At the r²SCAN level, ruthenium-99 Mössbauer spectra of YCo2RuC in P4/mmm shows a chemical isomer shift of Ru relative to ruthenium metal of -0.24 mm/s, a quadrupole coupling eQV_zz at the Ru site of -0.59 mm/s, a ruthenium electric field gradient (Vzz) of -7.62 ×10²¹ V/m² and an electric field gradient asymmetry η at the ruthenium nucleus of 0.00.

At the r²SCAN level, ruthenium-99 Mössbauer spectra of HfRu2Al10 in Cmcm shows a chemical isomer shift of Ru relative to ruthenium metal of -0.32 mm/s, a quadrupole coupling eQV_zz at the Ru site of 0.17 mm/s, a ruthenium electric field gradient (Vzz) of 2.14 ×10²¹ V/m² and an electric field gradient asymmetry η at the ruthenium nucleus of 0.49.

According to r²SCAN, the 99Ru Mössbauer spectrum of Sc6RuAl in I4/mmm has a chemical isomer shift of Ru relative to ruthenium metal of 0.06 mm/s, a quadrupole coupling eQV_zz at the Ru site of 0.13 mm/s, a ruthenium electric field gradient (Vzz) of 1.69 ×10²¹ V/m² and an electric field gradient asymmetry η at the ruthenium nucleus of 0.20.

At the r²SCAN level, ruthenium-99 Mössbauer spectra of BaRuIrB2 in I-4m2 shows a chemical isomer shift of Ru relative to ruthenium metal of -0.21 mm/s, a quadrupole coupling eQV_zz at the Ru site of 0.94 mm/s, a ruthenium electric field gradient (Vzz) of 12.2 ×10²¹ V/m² and an electric field gradient asymmetry η at the ruthenium nucleus of 0.00.

According to r²SCAN, ruthenium-99 Mössbauer spectra of Sc2RuCu in Fm-3m has a chemical isomer shift of Ru relative to ruthenium metal of 0.16 mm/s and a quadrupole coupling eQV_zz at the Ru site of 0.00 mm/s.

According to r²SCAN+rVV10, ruthenium-99 Mössbauer spectra of La6Ru2PdBr3 in C2/m has a chemical isomer shift of Ru relative to ruthenium metal of 0.52 mm/s, a quadrupole coupling eQV_zz at the Ru site of -0.57 mm/s, a ruthenium electric field gradient (Vzz) of -7.35 ×10²¹ V/m² and an electric field gradient asymmetry η at the ruthenium nucleus of 0.80.

According to r²SCAN, ruthenium-99 Mössbauer spectra of YRu3Si2 in P6/mmm has a chemical isomer shift of Ru relative to ruthenium metal of -0.24 mm/s, a quadrupole coupling eQV_zz at the Ru site of 0.25 mm/s, a ruthenium electric field gradient (Vzz) of 3.18 ×10²¹ V/m² and an electric field gradient asymmetry η at the ruthenium nucleus of 0.38.

At the r²SCAN level, ruthenium-99 Mössbauer spectra of YCoRu2Ga4 in R-3m shows a chemical isomer shift of Ru relative to ruthenium metal of -0.41 mm/s and a quadrupole coupling eQV_zz at the Ru site of -0.02 mm/s.

According to r²SCAN, ruthenium-99 Mössbauer spectra of V2RuSi in Ama2 has a chemical isomer shift of Ru relative to ruthenium metal of -0.13 mm/s, a quadrupole coupling eQV_zz at the Ru site of 0.53 mm/s, a ruthenium electric field gradient (Vzz) of 6.82 ×10²¹ V/m² and an electric field gradient asymmetry η at the ruthenium nucleus of 0.20.

According to r²SCAN, ruthenium-99 Mössbauer spectra of Ba3HfRu2O9 in P63/mmc has a chemical isomer shift of Ru relative to ruthenium metal of -0.26 mm/s, a quadrupole coupling eQV_zz at the Ru site of 0.78 mm/s, a ruthenium electric field gradient (Vzz) of 10.0 ×10²¹ V/m² and an electric field gradient asymmetry η at the ruthenium nucleus of 0.03.

According to r²SCAN, the 99Ru Mössbauer spectrum of La2Co3RuSi4 in P-4m2 has a chemical isomer shift of Ru relative to ruthenium metal of -0.19 mm/s, a quadrupole coupling eQV_zz at the Ru site of 0.16 mm/s, a ruthenium electric field gradient (Vzz) of 2.10 ×10²¹ V/m² and an electric field gradient asymmetry η at the ruthenium nucleus of 0.00.

At the r²SCAN level, ruthenium-99 Mössbauer spectra of AgRu(PO4)2 in C2/m shows a chemical isomer shift of Ru relative to ruthenium metal of -0.16 mm/s, a quadrupole coupling eQV_zz at the Ru site of -0.57 mm/s, a ruthenium electric field gradient (Vzz) of -7.30 ×10²¹ V/m² and an electric field gradient asymmetry η at the ruthenium nucleus of 0.84.